We ran RPBE//rev-vdW-DF2 on the reaction Cu(P(CH3)3)* → Cu* + P(CH3)3* on Al-terminated θ-CuAl2(001) precovered with 10.9 Al per nm² (slab cell with a surface area of 1.46 nm²) and found that its Ea from the adsorbed reactant is 0.70 eV, its Ea of the reverse step, with the products adsorbed apart as the reference is 0.87 eV and its ΔETS relative to the clean surface (gas-phase reference for both) is -0.34 eV. When the reaction MoCpCl* → Mo(Cp)* + Cl* on Mo(110) is calculated with r²SCAN+rVV10//rev-vdW-DF2 (remark: the same calculation in rev-vdW-DF2 missed its lab check), the Ea from the adsorbed reactant is 0.40 eV. We ran RPBE//rev-vdW-DF2 on the dissociation of adsorbed CCHCHCHCHC into adsorbed CCHCHCHCC and H on O-precovered Ir(111) (5.8 O atoms per nm²) (slab cell with a surface area of 1.03 nm²) (remark: the barrier may be too high, as the path starts above the reactants' lowest state) and found that its Ea from the adsorbed reactant is 1.97 eV, its Ea of the reverse step, with the products adsorbed apart as the reference is 1.38 eV and its ΔETS relative to the clean surface (gas-phase reference for both) is 1.44 eV. When CHCHCCHCHC* → CCHCHCCHC* + H* on C49 TiSi2(021) (Si-terminated, a < c < b setting) is calculated with RPBE//rev-vdW-DF2 (remark: the surface itself rearranges), the Ea from the adsorbed reactant is 0.75 eV. We ran RPBE//rev-vdW-DF2 on the reaction RuCl2(CO)3* → RuCl2(CO)2* + CO* on Ru(0001) precovered with 9.8 H per nm² (1.02 nm² cell) and found that its Ea from the adsorbed reactant is 0.12 eV, its transition-state energy referenced to the vapour-phase reactant is -1.36 eV and its ΔETS relative to the clean surface (gas-phase reference for both) is 1.14 eV. We ran r²SCAN+rVV10//rev-vdW-DF2 on the reaction Ni(CH3CH(CH3)NCHCNCH(CH3)CH3)(iPr-dad)* → Ni(iPr-dad)* + CH3CH(CH3)NCHCNCH(CH3)CH3* on Si-terminated NiSi2(111) (iPr-dad: 1,4-diisopropyl-1,4-diazabutadiene) (remark: the same calculation in rev-vdW-DF2 missed its lab check) and found that its Ea from the adsorbed reactant is 1.13 eV. When *CHOH → *CH + *OH on the Si-terminated (112) facet of tetragonal-phase MoSi2 is calculated with optB88-vdW//rev-vdW-DF2 (remark: the same calculation in rev-vdW-DF2 missed its lab check; the surface itself rearranges), the Ea from the adsorbed reactant is 0.57 eV. We ran rev-vdW-DF2 on the reaction RhO(MeCp)* → RhO* + (MeCp)* on Rh(211) (remark: this method missed its lab check) and found that its Ea from the adsorbed reactant is 0.83 eV. When the surface reaction SiFI3* → SiI3* + F* on the Ni-terminated δ-Ni2Si(100) surface (axes b < a < c) is calculated with r²SCAN+rVV10//rev-vdW-DF2 (remark: the same calculation in rev-vdW-DF2 missed its lab check; only an estimate, as no saddle converged; further bonds break past the saddle), the Ea from the adsorbed reactant is 0.47 eV and the transition-state energy referenced to the vapour-phase reactant is -1.50 eV. When the reaction Ti(cyclo[CCHCHCHCH])Cl3* → TiCl3* + cyclo[CCHCHCHCH]* on Al-terminated γ-TiAl(110) is calculated with r²SCAN+rVV10//rev-vdW-DF2 (remark: the same calculation in rev-vdW-DF2 missed its lab check; the slab's lower magnetic state isn't used), the Ea from the adsorbed reactant is 0.64 eV. We ran r²SCAN+rVV10//rev-vdW-DF2 on CO* → C* + O* on Co/Si-terminated CoSi2(110) (remark: the same calculation in rev-vdW-DF2 missed its lab check; a much lower path may exist) and found that its Ea from the adsorbed reactant is 2.14 eV and its transition-state energy referenced to the vapour-phase reactant is 0.30 eV. We ran rev-vdW-DF2 on the reaction HCOOH* → HCOO* + H* on W(110) (remark: this method missed its lab check) and found that its Ea from the adsorbed reactant is 0.69 eV and its transition-state energy referenced to the vapour-phase reactant is -1.11 eV. When Al(CH3)2F* → Al(CH3)2* + F* on Al/Ni-terminated NiAl(110) is calculated with RPBE//rev-vdW-DF2, the Ea from the adsorbed reactant is 0.50 eV and the transition-state energy referenced to the vapour-phase reactant is 0.01 eV. We ran RPBE//rev-vdW-DF2 on the reaction Ti(N(CH3)2)3(Cp)* → Ti(CH3NCH2)(N(CH3)2)2(Cp)* + H* on Al-terminated Al3Ti(110) (remark: the reactant is unbound in this method, so this means little) and found that its Ea from the adsorbed reactant is 1.65 eV. When AlCl4(ads) → AlCl3(ads) + Cl(ads) on Al-terminated RuAl(100) is calculated with optB88-vdW//rev-vdW-DF2 (remark: the same calculation in rev-vdW-DF2 missed its lab check), the Ea from the adsorbed reactant is 0.20 eV. We ran r²SCAN+rVV10//rev-vdW-DF2 on TiNCl3* → TiNCl2* + Cl* on N/Ti-terminated TiN(100) (remark: the same calculation in rev-vdW-DF2 missed its lab check) and found that its Ea from the adsorbed reactant is 0.72 eV. When the reaction Co(tmeda)* → Co* + tmeda* on Co/Si-terminated CoSi(100) (tmeda: tetramethylethylenediamine) is calculated with RPBE//rev-vdW-DF2 (remark: DFT didn't follow the whole path), the Ea from the adsorbed reactant is 1.31 eV. When the splitting of surface-bound MoNBr3 into surface-bound MoNBr2 and one bromine adatom on the (001) face of beta-Mo2N terminated by molybdenum and nitrogen is calculated with rev-vdW-DF2 (remark: this method missed its lab check; the barrier may be far too high, as the path may not begin at the reactant's lowest pose), the Ea from the adsorbed reactant is 0.33 eV. When the transfer of one hydrogen atom from C2H4* to the surface, leaving CH2CH*, on N-modified Al3Sc(111) (Al/Sc-terminated, 13.8 preadsorbed N/nm²) (slab cell with a surface area of 1.16 nm²) is calculated with rev-vdW-DF2 (remark: this method missed its lab check on clean surfaces' barriers; the surface itself rearranges; the layer rearranges into a lower form than its reference; the layer has a lower arrangement that the search missed; the barrier may be too high, as the path starts above the reactants' lowest state; counts from the reactant's rearranged layer; the top may be too high, as its layer is in a higher form than the reactant's; the layer is metastable), the Ea from the adsorbed reactant is 1.99 eV. We ran rev-vdW-DF2 on the reaction cyclo[CH(SiCl)CHCHCHCH]* → (Cp)* + SiCl* on Si-terminated PtSi(011) (axes b < a < c) (remark: this method missed its lab check) and found that its Ea from the adsorbed reactant is 0.73 eV. When dissociation of adsorbed cyclo[C(CHCH2)CHCHCHCH] into cyclo[C(CHCH)CHCHCHCH]* and H* on Ni(111) is calculated with rev-vdW-DF2 (remark: this method missed its lab check), the Ea from the adsorbed reactant is 0.61 eV. When CH3C(O)N* → CH3CO* + N* on Co(0001) is calculated with r²SCAN+rVV10//rev-vdW-DF2 (remark: the same calculation in rev-vdW-DF2 missed its lab check), the Ea from the adsorbed reactant is 1.28 eV. We ran optB88-vdW//rev-vdW-DF2 on CHCHC* decomposition to CHC* + CH* on an Si-terminated IrSi(011) slab with axes labelled so that b < a < c (remark: the same calculation in rev-vdW-DF2 missed its lab check; the barrier may be far too high, as the path may not begin at the reactant's lowest pose) and found that its Ea from the adsorbed reactant is 1.86 eV. When the reaction H2* → 2 H* on Ni/Si-terminated NiSi(111) precovered with 10.4 Si per nm² (1.16 nm² cell) is calculated with rev-vdW-DF2 (remark: this method missed its lab check on clean surfaces' barriers), the Ea from the adsorbed reactant is 0.37 eV, the Ea of the reverse step, with the products adsorbed apart as the reference is 1.65 eV, the transition-state energy referenced to the vapour-phase reactant is 0.29 eV and the ΔETS relative to the clean surface (gas-phase reference for both) is 0.17 eV. We ran optB88-vdW//rev-vdW-DF2 on AlH3Cl(ads) → AlH2Cl(ads) + H(ads) on Al-terminated Al3Ta(110) (remark: the same calculation in rev-vdW-DF2 missed its lab check) and found that its Ea from the adsorbed reactant is 0.19 eV.